Computed values

PET-OMat-S (machine-learned potential) predicts that Ag2HgSnTe4 (I-42m) has a minimum optical phonon frequency ω_min at the Γ point (imaginary modes negative) of 25.56 1/cm.

PET-OMat-S (machine-learned potential) gives ordered In0.4Al0.6P0.8Sb0.2 (R3m) a minimum optical phonon frequency ω_min at the Γ point (imaginary modes negative) of 39.93 1/cm.

HSE06 predicts that Be3 S3 Se1 Zn1 (P3m1) has a minimum optical phonon frequency ω_min at the Γ point (imaginary modes negative) of 78.35 1/cm.

PBEsol gives BaScGaTe4 (P-42m) a minimum optical phonon frequency ω_min at the Γ point (imaginary modes negative) of 25.13 1/cm, a mean clamped-ion dielectric constant of 8.203, a zero-frequency electronic refractive index (directional average) of 2.864 and a signed birefringence (nε − nω) of 0.320.

HSE06 predicts that Hf1 Ru1 Zn1 Zr1 (I4/mmm) has a minimum optical phonon frequency ω_min at the Γ point (imaginary modes negative) of 95.05 1/cm.

PBEsol gives K5CuO2Te (P4/mmm) a minimum optical phonon frequency ω_min at the Γ point (imaginary modes negative) of 69.12 1/cm.

PET-OMat-S+D3(BJ) (machine-learned potential) predicts that ordered In0.25Ga0.25Al0.5Sb (P-42m) has a minimum optical phonon frequency ω_min at the Γ point (imaginary modes negative) of 35.27 1/cm.

LDA gives Ag1 Ga1 Sc1 (P-6m2) (uniaxial ε_[1-100] = +1.5%, ε⊥ = 0) a minimum optical phonon frequency ω_min at the Γ point (imaginary modes negative) of 92.52 1/cm.

PBEsol gives N1 Ti6 (P-31m) ((0001) biaxial strain, ε∥ = +1.5%, ε⊥ = 0) a minimum optical phonon frequency ω_min at the Γ point (imaginary modes negative) of 157.2 1/cm.

r²SCAN gives In3GaAlN5 (R3m) a minimum optical phonon frequency ω_min at the Γ point (imaginary modes negative) of 57.09 1/cm, a lattice thermal conductivity (κxx + κyy + κzz)/3 at 300 K of 48.82 W/m-K, an in-plane (⊥ c) lattice thermal conductivity at 300 K of 59.17 W/m-K and an average lattice thermal conductivity of the isotopically pure crystal at 300 K of 49.93 W/m-K.

r2SCAN+D3(BJ) predicts that POF (P21) has a minimum optical phonon frequency ω_min at the Γ point (imaginary modes negative) of 78.91 1/cm.

rVV10 predicts that C1 Nb1 Se2 Ta1 (C2/m) has a minimum optical phonon frequency ω_min at the Γ point (imaginary modes negative) of 94.81 1/cm.

r²SCAN predicts that Mo3 Ta4 (P6/mmm) (cell parameters taken from Ta4Cr3) has a minimum optical phonon frequency ω_min at the Γ point (imaginary modes negative) of 105.3 1/cm.

PBEsol predicts that La1 Sc4 (I4/mmm) (uniaxially strained by +2.4% along [001]) has a minimum optical phonon frequency ω_min at the Γ point (imaginary modes negative) of 58.09 1/cm.

optPBE-vdW gives antiperovskite Ca3SnO (+0.75% biaxial strain parallel to (110)) a minimum optical phonon frequency ω_min at the Γ point (imaginary modes negative) of 104.9 1/cm.

PET-OMAD-S+D3(BJ) (machine-learned potential) gives GaF (Imma) a minimum optical phonon frequency ω_min at the Γ point (imaginary modes negative) of 62.16 1/cm.

PBEsol predicts that Ag1 Lu1 Se3 Sr1 (Cmcm) (cell parameters taken from SrLaAgSe3) has a minimum optical phonon frequency ω_min at the Γ point (imaginary modes negative) of 23.72 1/cm, a mean clamped-ion dielectric constant of 7.501 and a zero-frequency electronic refractive index (directional average) of 2.739.

PBEsol predicts that LaAuZnSb2 (P3m1) has a minimum optical phonon frequency ω_min at the Γ point (imaginary modes negative) of 55.87 1/cm.

PET-OMat-S (machine-learned potential) predicts that Li6 S2 Se1 (I4/mmm) has a minimum optical phonon frequency ω_min at the Γ point (imaginary modes negative) of 115.3 1/cm, a lattice thermal conductivity (κxx + κyy + κzz)/3 at 300 K of 6.208 W/m-K, an in-plane (⊥ c) lattice thermal conductivity at 300 K of 7.078 W/m-K, a lattice thermal conductivity parallel to c (300 K) of 4.469 W/m-K and an average lattice thermal conductivity of the isotopically pure crystal at 300 K of 6.482 W/m-K.

PET-OMAD-S (machine-learned potential) predicts that Ba2Al2O5 (C2/m) has a minimum optical phonon frequency ω_min at the Γ point (imaginary modes negative) of 68.24 1/cm, a lattice thermal conductivity (κxx + κyy + κzz)/3 at 300 K of 3.193 W/m-K and an average lattice thermal conductivity of the isotopically pure crystal at 300 K of 3.198 W/m-K.

PBEsol gives KNa2Cu3P2 (R-3m) a minimum optical phonon frequency ω_min at the Γ point (imaginary modes negative) of 105.9 1/cm.

SevenNet-0 (machine-learned potential) predicts that Ag1 Al1 Mo1 Ti1 (Pmmm) (remark: doubtful: it relaxed to a cell whose proportions differ from the given one's by over 8%) has a minimum optical phonon frequency ω_min at the Γ point (imaginary modes negative) of 65.59 1/cm.

HSE06 predicts that Co1 Ga1 Pt1 Ti1 (I-4m2) has a minimum optical phonon frequency ω_min at the Γ point (imaginary modes negative) of 142.6 1/cm.

r²SCAN predicts that Ta1 Zn1 Zr1 (Cmme) (remark: doubtful) has a minimum optical phonon frequency ω_min at the Γ point (imaginary modes negative) of 48.63 1/cm.